## single Mo adatom on free-standing pristine monolayer 1H-MoS2 under 4% biaxial tensile strain
rev-vdW-DF2 on r²SCAN+rVV10 geometries results
remark: not checked against measurements; may not be converged; assumes that the spin changes freely
through-sheet diffusion barrier from the deepest site: 1.63 eV